With r2SCAN, we obtain for an H atom (neighbours Zn at 1.60 Å (which has 4 O); nearest O at 2.30 and 2.45 Å) at interstitial H (charge 0; as H on metal; nearest metals Zn at 1.6 Å, Ga at 2.6 Å, Zn at 3.2 Å, Ga at 3.4 Å and In at 3.4 Å) in a-In–Ga–Zn–O with cation ratio In:Ga:Zn = 1:2:1 (remark: a learned potential made the glass; the structure isn't a minimum in HSE06; this form is never the stable one in HSE06) a s-orbital spin population in the atom's PAW sphere of 0.200 electrons. With LAK on r2SCAN geometries, we obtain for a Ga atom (neighbours O at 1.79, 1.84, 1.89 and 1.92 Å; nearest metal Ga at 3.01 Å; 4.45 Å from the defect) at an O vacancy holding one H (charge 0; as H on metal; the missing O was bonded to 3 Ga; nearest metals Ga at 1.7 Å, Ga at 1.8 Å, Ga at 2.4 Å, Ga at 3.4 Å and Ga at 3.7 Å) in non-crystalline Ga-Zn oxide of metal composition Ga:Zn = 5:1 (remark: a learned potential made the glass; this form is never the stable one in HSE06) a s-orbital spin population in the atom's PAW sphere of 0.001 electrons, a p-orbital spin population in the atom's PAW sphere of 0.002 electrons and an on-site d spin population (PAW sphere) of 0.001 electrons.